Simulation summary

BaCa2RhO5 [Immm] by derived from displacements and Berry phases for the dielectric response (r²SCAN) → wavenumber of the lowest infrared-active vibration 75 cm^-1
YMoO3 [Pnma] by derived from displacements and Berry phases for the dielectric response (r²SCAN+U+rVV10) → wavenumber of the lowest infrared-active vibration 111 cm^-1
MgNi9O10 [P-1] by derived from displacements and Berry phases for the dielectric response (r²SCAN+U) → wavenumber of the lowest infrared-active vibration 361 cm^-1
SrRu2O6 [P-31m] by derived from displacements and Berry phases for the dielectric response (r²SCAN) → wavenumber of the lowest infrared-active vibration 127 cm^-1